Computed values

| formula | space group | functional | remark | result |
|---|---|---|---|---|
| orthorhombic Ca2MnAlO5 | No. 46 | DFT (r2SCAN) | - | flatness of the equilibrium shape 1.03; share of the equilibrium shape on its main form of face 33 %; mean surface energy of the equilibrium shape 1.39 J/m²; formation energy of a 5 nm particle -2.853 eV per atom |
| rhombohedral LaBiO3 | No. 161 | r2SCAN+rVV10 | - | flatness of the equilibrium shape 1; mean surface energy of the equilibrium shape 0.839 J/m² |
| orthorhombic BaAg2SnS4 | No. 23 | r2SCAN+rVV10 | - | flatness of the equilibrium shape 1.02; share of the equilibrium shape on its main form of face 25 % |
| Zn4TeS3 | Pmn21 | r2SCAN+rVV10 | - | flatness of the equilibrium shape 1.029; share of the equilibrium shape on its main form of face 20 %; mean surface energy of the equilibrium shape 0.61 J/m²; formation energy of a 5 nm particle -0.722 eV per atom |
| triclinic Bi25GaO39 | No. 1 | DFT (r2SCAN) | - | flatness of the equilibrium shape 1.1; share of the equilibrium shape on its main form of face 18 %; sphericity of the equilibrium shape 0.937 |
| rhombohedral HgGa4Sb4Te | No. 160 | r2SCAN+rVV10 | - | flatness of the equilibrium shape 1; mean surface energy of the equilibrium shape 0.59 J/m² |
| wurtz-stannite Cu2MgSiSe4 | - | r2SCAN+rVV10 | - | flatness of the equilibrium shape 1.44; share of the equilibrium shape on its main form of face 36 %; mean surface energy of the equilibrium shape 0.463 J/m² |
| monoclinic PdIrO4 | No. 10 | DFT (r2SCAN) | - | flatness of the equilibrium shape 1.39; share of the equilibrium shape on its main form of face 35 %; mean surface energy of the equilibrium shape 1.335 J/m²; formation energy of a 5 nm particle -0.597 eV per atom |
| tetragonal PdCrSbO6 | No. 102 | DFT (r2SCAN) | - | flatness of the equilibrium shape 1; share of the equilibrium shape on its main form of face 53 %; mean surface energy of the equilibrium shape 1.29 J/m² |
| monoclinic CaBi4O9 | No. 13 | DFT (r2SCAN) | - | flatness of the equilibrium shape 1.01; share of the equilibrium shape on its main form of face 43 %; mean surface energy of the equilibrium shape 0.576 J/m²; formation energy of a 5 nm particle -1.339 eV per atom |
| orthorhombic Ag2SiSe2S | No. 36 | r2SCAN+rVV10 | - | flatness of the equilibrium shape 1.63; share of the equilibrium shape on its main form of face 42 %; mean surface energy of the equilibrium shape 0.349 J/m² |
| weberite-type Na2Te2O7 | - | DFT (r2SCAN) | with most of the surface rearranged | flatness of the equilibrium shape 1.04; mean surface energy of the equilibrium shape 1.04 J/m² |
| orthorhombic MgZn2S3 | No. 36 | r2SCAN+rVV10 | - | flatness of the equilibrium shape 1.05; mean surface energy of the equilibrium shape 0.74 J/m²; formation energy of a 5 nm particle -1.063 eV per atom |
| rhombohedral Hg13Cd2 | No. 166 | DFT (r2SCAN) | with most of the surface rearranged | flatness of the equilibrium shape 1 |
| monoclinic CuNbO3 | No. 12 | r2SCAN+U | - | flatness of the equilibrium shape 1.08; share of the equilibrium shape on its main form of face 45 %; formation energy of a 5 nm particle -2.172 eV per atom; sphericity of the equilibrium shape 0.88 |
| orthorhombic CoAs | No. 62 | DFT (r2SCAN) | - | flatness of the equilibrium shape 1.03; share of the equilibrium shape on its main form of face 37 %; mean surface energy of the equilibrium shape 1.05 J/m²; formation energy of a 5 nm particle -0.075 eV per atom |